Ca4S3Se [P4/mmm, no. 123], at 0.5 GPa by r2SCAN+D4 -> atomic volume 23.5 Å^3/atom
PbMgC4N4S4 [I-4, no. 82] by PBEsol -> average electron effective mass 1.91 m_e